Relaxed structures from a DFT study of Ru(cymene)(tmm) adsorbed on Ru(0001) precovered with 5.0 O per nm²

They can include metastable forms and reference structures, such as a clean host or a free molecule. Learned potentials proposed many of the starting structures, and made any amorphous part.

A slab (C14H20O8Ru101), relaxed in rev-vdW-DF2 with the first 50 atoms held:
143
Lattice="13.5531 0 0 -6.7765 11.7373 0 0 0 27.5" pbc="T T F"
Ru 0 1.565 6
Ru 2.711 1.565 6
Ru 5.421 1.565 6
Ru 8.132 1.565 6
Ru 10.842 1.565 6
Ru -1.355 3.912 6
Ru 1.355 3.912 6
Ru 4.066 3.912 6
Ru 6.777 3.912 6
Ru 9.487 3.912 6
Ru -2.711 6.26 6
Ru 0 6.26 6
Ru 2.711 6.26 6
Ru 5.421 6.26 6
Ru 8.132 6.26 6
Ru -4.066 8.607 6
Ru -1.355 8.607 6
Ru 1.355 8.607 6
Ru 4.066 8.607 6
Ru 6.776 8.607 6
Ru -5.421 10.955 6
Ru -2.711 10.955 6
Ru 0 10.955 6
Ru 2.711 10.955 6
Ru 5.421 10.955 6
Ru 1.355 0.782 8.138
Ru 4.066 0.782 8.138
Ru 6.777 0.782 8.138
Ru 9.487 0.782 8.138
Ru 12.198 0.782 8.138
Ru 0 3.13 8.138
Ru 2.711 3.13 8.138
Ru 5.421 3.13 8.138
Ru 8.132 3.13 8.138
Ru 10.843 3.13 8.138
Ru -1.355 5.477 8.138
Ru 1.355 5.477 8.138
Ru 4.066 5.477 8.138
Ru 6.777 5.477 8.138
Ru 9.487 5.477 8.138
Ru -2.711 7.825 8.138
Ru 0 7.825 8.138
Ru 2.711 7.825 8.138
Ru 5.421 7.825 8.138
Ru 8.132 7.825 8.138
Ru -4.066 10.172 8.138
Ru -1.355 10.172 8.138
Ru 1.355 10.172 8.138
Ru 4.066 10.172 8.138
Ru 6.777 10.172 8.138
Ru 2.714 1.555 10.243
Ru 2.713 6.268 10.241
Ru -4.069 8.596 10.239
Ru 5.43 10.956 10.245
Ru -0.004 1.555 10.267
Ru 5.421 1.56 10.255
Ru 8.117 1.57 10.289
Ru 10.851 1.568 10.279
Ru -1.371 3.918 10.268
Ru 1.35 3.914 10.288
Ru 4.064 3.915 10.296
Ru 6.784 3.901 10.277
Ru 9.49 3.912 10.267
Ru 5.408 6.246 10.274
Ru -2.708 6.261 10.283
Ru 0.007 6.252 10.294
Ru 8.145 6.274 10.309
Ru -1.36 8.602 10.299
Ru 1.373 8.612 10.259
Ru 4.052 8.597 10.311
Ru 6.788 8.609 10.256
Ru -5.428 10.942 10.306
Ru 2.696 10.946 10.299
Ru -2.714 10.973 10.308
Ru 0.009 10.959 10.264
Ru 9.469 0.78 12.318
Ru 12.202 0.79 12.348
Ru -0.038 3.139 12.315
Ru -1.298 5.514 12.335
Ru 6.736 5.457 12.324
Ru 1.337 0.759 12.374
Ru 6.808 0.787 12.426
Ru 2.668 3.14 12.375
Ru 8.152 3.132 12.371
Ru 10.848 3.107 12.385
Ru 5.422 3.197 12.372
Ru 1.312 5.397 12.396
Ru 4.118 5.424 12.383
Ru 9.49 5.477 12.383
Ru -2.643 7.819 12.39
Ru -0.085 7.771 12.406
Ru 5.408 7.801 12.361
Ru 8.124 7.814 12.418
Ru -4.034 10.178 12.382
Ru -1.378 10.182 12.375
Ru 4.005 10.171 12.39
Ru 6.757 10.222 12.45
Ru 4.007 0.757 12.454
Ru 2.757 7.846 12.462
Ru 1.396 10.176 12.466
O 5.432 1.66 13.61
O 2.732 6.148 13.598
O 1.276 8.535 13.63
O -3.978 8.605 13.64
O 6.71 8.572 13.639
O 2.595 1.607 13.659
O -0.045 10.929 13.652
O 5.302 11.025 13.659
H 6.502 5.594 14.259
H -0.42 3.095 14.579
C 9.711 2.532 14.695
C 8.386 3.161 14.707
C 10.958 3.287 14.679
C 10.792 4.732 14.695
C 9.495 5.396 14.708
H 9.763 1.446 14.842
H -1.868 5.354 14.838
H 12.269 1.584 14.997
H 7.547 2.519 14.979
C 8.296 4.598 14.962
H 9.493 6.454 14.97
C -1.286 2.674 15.14
H 5.703 3.469 15.255
C 6.97 5.271 15.256
H 7.744 7.316 15.542
C 5.916 4.353 15.872
H 4.973 4.909 15.976
C 7.081 6.588 16.025
H 6.087 7.055 16.079
H -1.082 2.889 16.201
Ru 9.673 3.884 16.484
H 6.234 4.019 16.87
H 7.434 6.402 17.048
H 10.818 1.809 17.938
C 9.878 2.363 18.008
H -1.546 4.017 18.02
C -2.53 4.49 18.071
H 8.982 1.755 18.151
C 8.638 4.399 18.345
H -2.521 5.566 18.261
C 9.892 3.715 18.5
H 7.713 3.846 18.516
H 8.599 5.466 18.57

A slab (C14H20O8Ru101), relaxed in rev-vdW-DF2 with the first 50 atoms held:
143
Lattice="13.5531 0 0 -6.7765 11.7373 0 0 0 27.5" pbc="T T F"
Ru 0 1.565 6
Ru 2.711 1.565 6
Ru 5.421 1.565 6
Ru 8.132 1.565 6
Ru 10.842 1.565 6
Ru -1.355 3.912 6
Ru 1.355 3.912 6
Ru 4.066 3.912 6
Ru 6.777 3.912 6
Ru 9.487 3.912 6
Ru -2.711 6.26 6
Ru 0 6.26 6
Ru 2.711 6.26 6
Ru 5.421 6.26 6
Ru 8.132 6.26 6
Ru -4.066 8.607 6
Ru -1.355 8.607 6
Ru 1.355 8.607 6
Ru 4.066 8.607 6
Ru 6.776 8.607 6
Ru -5.421 10.955 6
Ru -2.711 10.955 6
Ru 0 10.955 6
Ru 2.711 10.955 6
Ru 5.421 10.955 6
Ru 1.355 0.782 8.138
Ru 4.066 0.782 8.138
Ru 6.777 0.782 8.138
Ru 9.487 0.782 8.138
Ru 12.198 0.782 8.138
Ru 0 3.13 8.138
Ru 2.711 3.13 8.138
Ru 5.421 3.13 8.138
Ru 8.132 3.13 8.138
Ru 10.843 3.13 8.138
Ru -1.355 5.477 8.138
Ru 1.355 5.477 8.138
Ru 4.066 5.477 8.138
Ru 6.777 5.477 8.138
Ru 9.487 5.477 8.138
Ru -2.711 7.825 8.138
Ru 0 7.825 8.138
Ru 2.711 7.825 8.138
Ru 5.421 7.825 8.138
Ru 8.132 7.825 8.138
Ru -4.066 10.172 8.138
Ru -1.355 10.172 8.138
Ru 1.355 10.172 8.138
Ru 4.066 10.172 8.138
Ru 6.777 10.172 8.138
Ru 2.718 1.557 10.245
Ru 2.703 6.247 10.246
Ru -4.068 8.601 10.231
Ru 0.004 10.964 10.25
Ru 5.43 10.959 10.244
Ru 0.001 1.549 10.266
Ru 5.423 1.561 10.255
Ru 8.113 1.568 10.297
Ru 10.857 1.573 10.281
Ru -1.377 3.923 10.268
Ru 1.352 3.93 10.305
Ru 4.065 3.915 10.296
Ru 6.785 3.903 10.278
Ru 9.489 3.913 10.263
Ru 0.001 6.247 10.251
Ru 5.407 6.245 10.281
Ru -2.711 6.253 10.283
Ru 8.14 6.275 10.308
Ru -1.357 8.61 10.281
Ru 1.363 8.613 10.305
Ru 4.065 8.606 10.303
Ru 6.79 8.614 10.258
Ru -5.426 10.944 10.306
Ru 2.709 10.944 10.295
Ru -2.702 10.974 10.31
Ru 9.478 0.794 12.309
Ru -0.04 3.096 12.314
Ru -1.338 5.502 12.35
Ru 6.74 5.456 12.326
Ru 1.347 0.773 12.367
Ru 6.798 0.797 12.423
Ru 12.211 0.809 12.353
Ru 8.153 3.133 12.374
Ru 10.845 3.119 12.394
Ru 2.665 3.166 12.381
Ru 5.425 3.192 12.378
Ru 4.119 5.444 12.387
Ru 9.499 5.481 12.386
Ru -0.036 7.827 12.375
Ru 5.434 7.806 12.361
Ru 8.147 7.827 12.425
Ru -2.716 7.859 12.352
Ru 2.748 7.909 12.41
Ru -1.346 10.14 12.377
Ru 1.429 10.113 12.41
Ru -4.027 10.186 12.384
Ru 3.966 10.151 12.414
Ru 6.768 10.229 12.448
Ru 4.009 0.765 12.461
Ru 1.37 5.435 12.46
O 5.426 1.647 13.626
O 2.823 6.312 13.613
O 6.723 8.581 13.637
O 0.04 10.868 13.614
O 5.288 11.032 13.631
O 2.59 1.631 13.661
O -0.036 6.291 13.661
O -3.985 8.633 13.678
H 6.464 5.519 14.259
H -0.366 3.224 14.515
C 9.79 2.578 14.659
C 8.438 3.156 14.699
C 11.009 3.385 14.69
C 9.47 5.426 14.743
H 9.882 1.496 14.807
C -2.764 4.819 14.792
H 12.359 1.715 15.027
H 7.627 2.478 14.973
C 8.295 4.585 14.96
H -1.901 5.467 14.966
H 9.416 6.484 15.002
C -1.21 2.809 15.122
H 5.751 3.365 15.266
C 6.949 5.215 15.254
H 7.634 7.294 15.53
C 5.927 4.264 15.873
H 4.962 4.783 15.967
C 7.017 6.535 16.025
H 6.004 6.955 16.101
H -0.966 3.079 16.162
Ru 9.687 3.898 16.494
H 6.253 3.954 16.876
H 7.4 6.364 17.039
H 10.889 1.844 17.935
C 9.934 2.37 18.007
H -1.537 4.079 18.032
H 9.056 1.736 18.144
C -2.533 4.526 18.086
H -2.553 5.6 18.282
C 8.639 4.373 18.358
C 9.909 3.718 18.508
H 7.727 3.796 18.522
H 8.573 5.436 18.594

A slab (C14H20O8Ru101), relaxed in rev-vdW-DF2 with the first 50 atoms held:
143
Lattice="13.5531 0 0 -6.7765 11.7373 0 0 0 27.5" pbc="T T F"
Ru 0 1.565 6
Ru 2.711 1.565 6
Ru 5.421 1.565 6
Ru 8.132 1.565 6
Ru 10.842 1.565 6
Ru -1.355 3.912 6
Ru 1.355 3.912 6
Ru 4.066 3.912 6
Ru 6.777 3.912 6
Ru 9.487 3.912 6
Ru -2.711 6.26 6
Ru 0 6.26 6
Ru 2.711 6.26 6
Ru 5.421 6.26 6
Ru 8.132 6.26 6
Ru -4.066 8.607 6
Ru -1.355 8.607 6
Ru 1.355 8.607 6
Ru 4.066 8.607 6
Ru 6.776 8.607 6
Ru -5.421 10.955 6
Ru -2.711 10.955 6
Ru 0 10.955 6
Ru 2.711 10.955 6
Ru 5.421 10.955 6
Ru 1.355 0.782 8.138
Ru 4.066 0.782 8.138
Ru 6.777 0.782 8.138
Ru 9.487 0.782 8.138
Ru 12.198 0.782 8.138
Ru 0 3.13 8.138
Ru 2.711 3.13 8.138
Ru 5.421 3.13 8.138
Ru 8.132 3.13 8.138
Ru 10.843 3.13 8.138
Ru -1.355 5.477 8.138
Ru 1.355 5.477 8.138
Ru 4.066 5.477 8.138
Ru 6.777 5.477 8.138
Ru 9.487 5.477 8.138
Ru -2.711 7.825 8.138
Ru 0 7.825 8.138
Ru 2.711 7.825 8.138
Ru 5.421 7.825 8.138
Ru 8.132 7.825 8.138
Ru -4.066 10.172 8.138
Ru -1.355 10.172 8.138
Ru 1.355 10.172 8.138
Ru 4.066 10.172 8.138
Ru 6.777 10.172 8.138
Ru 2.718 1.554 10.246
Ru 5.41 1.555 10.244
Ru 2.719 6.265 10.233
Ru 5.43 10.961 10.241
Ru -0.002 1.558 10.268
Ru 8.123 1.571 10.283
Ru 10.849 1.573 10.282
Ru -1.366 3.917 10.267
Ru 1.351 3.92 10.287
Ru 4.066 3.911 10.301
Ru 6.783 3.896 10.286
Ru 9.495 3.918 10.27
Ru 5.409 6.245 10.276
Ru -2.711 6.267 10.293
Ru 0.009 6.268 10.306
Ru 8.144 6.267 10.302
Ru -4.068 8.593 10.252
Ru -1.354 8.595 10.263
Ru 1.364 8.594 10.26
Ru 4.051 8.597 10.312
Ru 6.784 8.608 10.255
Ru -5.436 10.95 10.302
Ru -2.712 10.975 10.315
Ru 0.008 10.961 10.299
Ru 2.709 10.955 10.283
Ru 9.439 0.765 12.319
Ru -0.03 3.148 12.316
Ru -1.292 5.478 12.335
Ru 6.735 5.452 12.324
Ru 6.835 0.727 12.393
Ru 1.35 0.765 12.377
Ru 12.21 0.808 12.354
Ru 2.675 3.142 12.376
Ru 8.163 3.143 12.371
Ru 10.861 3.121 12.386
Ru 5.427 3.197 12.384
Ru 1.308 5.417 12.398
Ru 4.115 5.425 12.389
Ru 9.497 5.486 12.391
Ru -2.717 7.815 12.436
Ru -0.025 7.82 12.441
Ru 2.768 7.844 12.446
Ru 5.396 7.796 12.36
Ru 8.129 7.81 12.413
Ru -4.086 10.196 12.38
Ru -1.361 10.222 12.383
Ru 4.021 10.175 12.382
Ru 6.76 10.226 12.441
Ru 1.39 10.26 12.4
Ru 4.051 0.718 12.462
O 2.638 1.606 13.646
O 5.51 1.605 13.593
O 2.72 6.148 13.609
O 6.697 8.56 13.622
O -1.371 8.677 13.649
O 1.383 8.69 13.618
O 5.318 11.031 13.647
O -4.085 8.641 13.663
H 6.495 5.59 14.258
H -0.409 3.128 14.588
C 9.726 2.552 14.693
C 8.398 3.172 14.71
C 10.968 3.317 14.684
C 10.792 4.761 14.715
C 9.49 5.414 14.713
H 9.785 1.468 14.844
H -1.873 5.39 14.858
H 12.282 1.617 15.009
H 7.562 2.523 14.979
C 8.296 4.607 14.962
H 9.478 6.473 14.976
C -1.275 2.707 15.15
H 5.707 3.462 15.243
C 6.965 5.271 15.254
H 7.723 7.322 15.544
C 5.917 4.343 15.866
H 4.971 4.892 15.977
C 7.063 6.589 16.024
H 6.065 7.047 16.072
H -1.073 2.926 16.21
Ru 9.68 3.91 16.488
H 6.24 4.002 16.86
H 7.412 6.406 17.048
H 10.845 1.856 17.957
C 9.901 2.401 18.023
H -1.54 4.075 18.019
C -2.528 4.54 18.069
H 9.011 1.786 18.173
H -2.53 5.616 18.249
C 8.642 4.429 18.348
C 9.902 3.756 18.505
H 7.721 3.87 18.522
H 8.594 5.497 18.566

A slab (C14H20O8Ru101), relaxed in rev-vdW-DF2 with the first 50 atoms held:
143
Lattice="13.5531 0 0 -6.7765 11.7373 0 0 0 27.5" pbc="T T F"
Ru 0 1.565 6
Ru 2.711 1.565 6
Ru 5.421 1.565 6
Ru 8.132 1.565 6
Ru 10.842 1.565 6
Ru -1.355 3.912 6
Ru 1.355 3.912 6
Ru 4.066 3.912 6
Ru 6.777 3.912 6
Ru 9.487 3.912 6
Ru -2.711 6.26 6
Ru 0 6.26 6
Ru 2.711 6.26 6
Ru 5.421 6.26 6
Ru 8.132 6.26 6
Ru -4.066 8.607 6
Ru -1.355 8.607 6
Ru 1.355 8.607 6
Ru 4.066 8.607 6
Ru 6.776 8.607 6
Ru -5.421 10.955 6
Ru -2.711 10.955 6
Ru 0 10.955 6
Ru 2.711 10.955 6
Ru 5.421 10.955 6
Ru 1.355 0.782 8.138
Ru 4.066 0.782 8.138
Ru 6.777 0.782 8.138
Ru 9.487 0.782 8.138
Ru 12.198 0.782 8.138
Ru 0 3.13 8.138
Ru 2.711 3.13 8.138
Ru 5.421 3.13 8.138
Ru 8.132 3.13 8.138
Ru 10.843 3.13 8.138
Ru -1.355 5.477 8.138
Ru 1.355 5.477 8.138
Ru 4.066 5.477 8.138
Ru 6.777 5.477 8.138
Ru 9.487 5.477 8.138
Ru -2.711 7.825 8.138
Ru 0 7.825 8.138
Ru 2.711 7.825 8.138
Ru 5.421 7.825 8.138
Ru 8.132 7.825 8.138
Ru -4.066 10.172 8.138
Ru -1.355 10.172 8.138
Ru 1.355 10.172 8.138
Ru 4.066 10.172 8.138
Ru 6.777 10.172 8.138
Ru 2.72 1.555 10.246
Ru -0.008 6.26 10.25
Ru -4.068 8.599 10.232
Ru 5.432 10.955 10.242
Ru 0.001 1.545 10.267
Ru 5.418 1.563 10.257
Ru 8.119 1.571 10.289
Ru 10.855 1.569 10.28
Ru -1.375 3.925 10.276
Ru 1.357 3.908 10.294
Ru 4.061 3.908 10.287
Ru 6.786 3.903 10.282
Ru 9.489 3.911 10.263
Ru -2.711 6.255 10.275
Ru 2.708 6.261 10.287
Ru 5.417 6.257 10.273
Ru 8.139 6.274 10.308
Ru -1.34 8.599 10.305
Ru 1.352 8.616 10.261
Ru 4.071 8.603 10.299
Ru 6.789 8.605 10.258
Ru -5.427 10.944 10.307
Ru 2.698 10.947 10.3
Ru -2.706 10.973 10.306
Ru 0.01 10.961 10.259
Ru 9.47 0.783 12.315
Ru -0.049 3.08 12.307
Ru -1.343 5.492 12.344
Ru 4.046 5.478 12.337
Ru 6.741 5.452 12.324
Ru 1.343 0.765 12.372
Ru 6.808 0.779 12.433
Ru 12.212 0.8 12.355
Ru 8.153 3.133 12.374
Ru 10.845 3.116 12.393
Ru 2.674 3.217 12.407
Ru 5.431 3.176 12.365
Ru 1.422 5.397 12.41
Ru 9.505 5.478 12.383
Ru 2.807 7.807 12.397
Ru 5.358 7.761 12.393
Ru 8.156 7.82 12.416
Ru -2.706 7.858 12.358
Ru -4.026 10.175 12.38
Ru -1.36 10.161 12.378
Ru 4.016 10.188 12.381
Ru 6.765 10.222 12.444
Ru 4.01 0.758 12.457
Ru -0.03 7.78 12.455
Ru 1.402 10.197 12.45
O 2.599 1.644 13.638
O 5.428 1.648 13.619
O 6.703 8.548 13.603
O 1.447 8.558 13.617
O 0.043 6.123 13.654
O -3.985 8.635 13.683
O -0.047 10.913 13.664
O 5.31 11.032 13.653
H 6.439 5.478 14.25
H -0.356 3.263 14.508
C 9.808 2.59 14.671
C 8.451 3.154 14.705
C 11.017 3.409 14.69
C 9.458 5.437 14.732
H 9.912 1.511 14.829
C -2.77 4.842 14.781
H -1.914 5.5 14.949
H 12.382 1.754 15.041
H 7.647 2.47 14.983
C 8.292 4.584 14.954
H 9.393 6.495 14.986
C -1.194 2.849 15.122
C 6.937 5.196 15.246
H 5.754 3.336 15.267
H 7.609 7.28 15.516
C 5.935 4.231 15.879
H 4.969 4.741 15.999
C 6.985 6.523 16.005
H 5.969 6.94 16.059
H -0.948 3.134 16.157
Ru 9.698 3.933 16.493
H 6.285 3.914 16.872
H 7.35 6.362 17.028
H 10.919 1.917 17.976
C 9.963 2.443 18.042
H -1.512 4.155 18.004
C -2.508 4.602 18.057
H 9.088 1.81 18.203
H -2.529 5.681 18.224
C 8.668 4.454 18.355
C 9.939 3.803 18.51
H 7.757 3.882 18.542
H 8.605 5.523 18.563

A slab (C14H20O8Ru101), relaxed in rev-vdW-DF2 with the first 50 atoms held:
143
Lattice="13.5531 0 0 -6.7765 11.7373 0 0 0 27.5" pbc="T T F"
Ru 0 1.565 6
Ru 2.711 1.565 6
Ru 5.421 1.565 6
Ru 8.132 1.565 6
Ru 10.842 1.565 6
Ru -1.355 3.912 6
Ru 1.355 3.912 6
Ru 4.066 3.912 6
Ru 6.777 3.912 6
Ru 9.487 3.912 6
Ru -2.711 6.26 6
Ru 0 6.26 6
Ru 2.711 6.26 6
Ru 5.421 6.26 6
Ru 8.132 6.26 6
Ru -4.066 8.607 6
Ru -1.355 8.607 6
Ru 1.355 8.607 6
Ru 4.066 8.607 6
Ru 6.776 8.607 6
Ru -5.421 10.955 6
Ru -2.711 10.955 6
Ru 0 10.955 6
Ru 2.711 10.955 6
Ru 5.421 10.955 6
Ru 1.355 0.782 8.138
Ru 4.066 0.782 8.138
Ru 6.777 0.782 8.138
Ru 9.487 0.782 8.138
Ru 12.198 0.782 8.138
Ru 0 3.13 8.138
Ru 2.711 3.13 8.138
Ru 5.421 3.13 8.138
Ru 8.132 3.13 8.138
Ru 10.843 3.13 8.138
Ru -1.355 5.477 8.138
Ru 1.355 5.477 8.138
Ru 4.066 5.477 8.138
Ru 6.777 5.477 8.138
Ru 9.487 5.477 8.138
Ru -2.711 7.825 8.138
Ru 0 7.825 8.138
Ru 2.711 7.825 8.138
Ru 5.421 7.825 8.138
Ru 8.132 7.825 8.138
Ru -4.066 10.172 8.138
Ru -1.355 10.172 8.138
Ru 1.355 10.172 8.138
Ru 4.066 10.172 8.138
Ru 6.777 10.172 8.138
Ru 4.08 3.9 10.244
Ru 6.775 8.613 10.233
Ru 2.717 10.952 10.24
Ru 0.01 1.576 10.281
Ru 2.709 1.572 10.298
Ru 5.42 1.589 10.301
Ru 8.155 1.571 10.293
Ru 10.829 1.574 10.296
Ru -1.357 3.928 10.255
Ru 1.361 3.906 10.305
Ru 6.771 3.901 10.258
Ru 9.49 3.897 10.293
Ru 2.717 6.245 10.281
Ru -2.688 6.251 10.287
Ru -0.011 6.255 10.254
Ru 5.423 6.262 10.309
Ru 8.127 6.271 10.284
Ru -4.076 8.625 10.308
Ru -1.341 8.615 10.287
Ru 1.347 8.617 10.296
Ru 4.084 8.612 10.288
Ru -5.422 10.938 10.266
Ru -2.711 10.946 10.253
Ru 0.007 10.932 10.297
Ru 5.429 10.931 10.308
Ru 6.776 0.8 12.319
Ru 12.213 0.76 12.314
Ru 9.506 5.541 12.323
Ru -2.761 7.805 12.341
Ru 2.776 7.791 12.325
Ru 4.106 0.82 12.372
Ru 1.334 0.873 12.399
Ru 9.496 0.865 12.403
Ru 0.071 3.063 12.405
Ru 2.642 3.094 12.403
Ru 5.411 3.077 12.447
Ru 8.22 3.082 12.41
Ru 10.78 3.083 12.408
Ru -1.398 5.495 12.441
Ru 1.387 5.488 12.373
Ru 6.808 5.497 12.378
Ru 4.031 5.561 12.403
Ru 8.199 7.749 12.403
Ru 5.363 7.773 12.409
Ru 0.009 7.907 12.402
Ru -1.265 10.137 12.408
Ru 1.287 10.126 12.406
Ru -4.041 10.167 12.431
Ru 4.1 10.155 12.382
Ru 6.728 10.177 12.441
O -1.354 3.804 13.588
O 6.864 3.928 13.589
O 3.974 3.964 13.596
O 0.055 6.314 13.593
O 6.789 8.486 13.606
O -5.441 11.041 13.607
O -2.59 10.997 13.605
O 2.694 10.96 13.554
H -2.377 7.355 15.095
H 0.625 8.548 15.321
H -4.587 8.504 15.4
H 2.354 0.781 15.49
C -2.429 8.305 15.64
C -3.691 8.939 15.85
H -0.047 7.05 15.993
H -5.816 10.433 15.984
C 0.065 8.126 16.175
H 0.816 1.104 16.328
C -1.264 8.81 16.297
C 1.802 0.624 16.427
C -3.816 10.141 16.605
C -5.141 10.866 16.741
H 0.667 8.279 17.081
C -1.38 9.989 17.083
H 2.344 1.143 17.234
C -2.648 10.6 17.274
H -0.505 10.373 17.609
Ru -2.848 8.457 17.84
H -2.72 11.459 17.943
H 9.321 6.011 18.055
C -5.783 10.673 18.121
H 6.813 11.215 18.173
H 7.579 9.61 18.323
H -1.77 5.92 18.362
C 9.32 6.949 18.615
C -1.839 6.851 18.929
H 8.335 7.335 18.884
H -5.129 11.06 18.918
H -0.928 7.166 19.442
C -3.111 7.254 19.462
C -3.109 8.585 20.011
H -4.057 9.033 20.315
H -2.227 8.926 20.556

A slab (C14H20O8Ru101), relaxed in rev-vdW-DF2 with the first 50 atoms held:
143
Lattice="13.5531 0 0 -6.7765 11.7373 0 0 0 27.5" pbc="T T F"
Ru 0 1.565 6
Ru 2.711 1.565 6
Ru 5.421 1.565 6
Ru 8.132 1.565 6
Ru 10.842 1.565 6
Ru -1.355 3.912 6
Ru 1.355 3.912 6
Ru 4.066 3.912 6
Ru 6.777 3.912 6
Ru 9.487 3.912 6
Ru -2.711 6.26 6
Ru 0 6.26 6
Ru 2.711 6.26 6
Ru 5.421 6.26 6
Ru 8.132 6.26 6
Ru -4.066 8.607 6
Ru -1.355 8.607 6
Ru 1.355 8.607 6
Ru 4.066 8.607 6
Ru 6.776 8.607 6
Ru -5.421 10.955 6
Ru -2.711 10.955 6
Ru 0 10.955 6
Ru 2.711 10.955 6
Ru 5.421 10.955 6
Ru 1.355 0.782 8.138
Ru 4.066 0.782 8.138
Ru 6.777 0.782 8.138
Ru 9.487 0.782 8.138
Ru 12.198 0.782 8.138
Ru 0 3.13 8.138
Ru 2.711 3.13 8.138
Ru 5.421 3.13 8.138
Ru 8.132 3.13 8.138
Ru 10.843 3.13 8.138
Ru -1.355 5.477 8.138
Ru 1.355 5.477 8.138
Ru 4.066 5.477 8.138
Ru 6.777 5.477 8.138
Ru 9.487 5.477 8.138
Ru -2.711 7.825 8.138
Ru 0 7.825 8.138
Ru 2.711 7.825 8.138
Ru 5.421 7.825 8.138
Ru 8.132 7.825 8.138
Ru -4.066 10.172 8.138
Ru -1.355 10.172 8.138
Ru 1.355 10.172 8.138
Ru 4.066 10.172 8.138
Ru 6.777 10.172 8.138
Ru 0.009 1.575 10.239
Ru 2.712 1.562 10.25
Ru 2.709 6.261 10.246
Ru -1.359 8.618 10.241
Ru 6.775 8.594 10.227
Ru 2.718 10.955 10.239
Ru 5.426 1.571 10.261
Ru 8.143 1.567 10.285
Ru 10.839 1.554 10.297
Ru -1.341 3.912 10.259
Ru 1.342 3.919 10.295
Ru 4.081 3.931 10.308
Ru 6.772 3.899 10.285
Ru 9.489 3.918 10.282
Ru -2.703 6.267 10.261
Ru -0.004 6.252 10.31
Ru 5.401 6.261 10.341
Ru 8.132 6.26 10.28
Ru -4.051 8.594 10.293
Ru 1.369 8.605 10.317
Ru 4.065 8.598 10.266
Ru -2.69 10.946 10.263
Ru 5.404 10.943 10.302
Ru -5.417 10.961 10.253
Ru -0.006 10.955 10.284
Ru 1.363 0.71 12.336
Ru 4.048 0.772 12.343
Ru 6.742 0.789 12.325
Ru 2.742 3.048 12.345
Ru 8.172 3.127 12.335
Ru 8.17 7.834 12.346
Ru -4.063 10.211 12.3
Ru 6.808 10.191 12.35
Ru 12.195 0.721 12.369
Ru 9.486 0.87 12.403
Ru 10.77 3.076 12.404
Ru 5.471 3.166 12.394
Ru 6.785 5.412 12.375
Ru 1.331 5.46 12.389
Ru 9.448 5.489 12.361
Ru 0.04 7.836 12.382
Ru 2.684 7.794 12.443
Ru 5.441 7.848 12.407
Ru -2.749 7.853 12.441
Ru -1.322 10.229 12.392
Ru 1.325 10.19 12.382
Ru 4.065 10.207 12.44
Ru 0.025 3.154 12.456
Ru -1.31 5.436 12.461
Ru 4.145 5.39 12.535
O 0.023 1.473 13.605
O -2.772 6.239 13.632
O -1.292 8.667 13.619
O 6.9 8.675 13.624
O 2.621 11.05 13.629
O -1.441 3.827 13.672
O 2.663 6.172 13.662
O 4.056 8.612 13.666
H 3.69 0.913 14.201
C 3.202 1.973 14.154
H 7.902 6.382 14.486
H 2.197 1.759 14.562
H 9.196 4.26 14.655
H 5.77 7.562 14.983
H 2.514 4.378 15.133
Ru 5.406 4.426 15.078
H 5.703 1.522 15.187
C 3.928 2.749 15.176
C 7.207 5.946 15.213
C 6.012 6.651 15.524
H 8.26 2.102 15.571
C 5.182 2.334 15.705
C 3.358 3.951 15.68
C 8.969 4.166 15.738
H 10.013 2.277 15.785
C 7.616 4.796 15.945
H 3.476 7.443 15.952
C 9.037 2.682 16.093
H 10.02 6.036 16.199
H -2.521 4.579 16.256
C 10.034 4.977 16.494
C 5.129 6.196 16.519
H 5.336 2.353 16.785
H 3.328 4.115 16.758
C 3.889 6.968 16.852
C 6.752 4.382 16.982
H 8.94 2.512 17.178
C 5.536 5.038 17.252
H 3.118 6.33 17.305
H 7.018 3.503 17.571
H 9.875 4.909 17.582
H 4.134 7.763 17.575
H 4.894 4.652 18.047
